stannite Cu2CdSiTe4 [I-42m, tetragonal]
functional: r²SCAN
calculated bandgap: 0.74 eV

Zr2CAs [P6_3/mmc, hexagonal]
functional: PBEsol
calculated bandgap: 0.00 eV

BaZrTeO6 [P-31c, trigonal]
functional: HSE06
calculated bandgap: 4.71 eV

AgPtO2 [P2/m, monoclinic]
functional: r²SCAN
calculated bandgap: 0.89 eV

ZnInAlO4 [Cmcm, orthorhombic]
functional: HSE06
calculated bandgap: 3.35 eV

NaScO2 [R-3m]
functional: r²SCAN
calculated bandgap: 2.41 eV

NaSrGaF6 [P2_12_12_1, orthorhombic]
functional: HSE06
calculated bandgap: 8.58 eV

Ca2Sn3O8 [C2/m]
functional: HSE06
calculated bandgap: 4.32 eV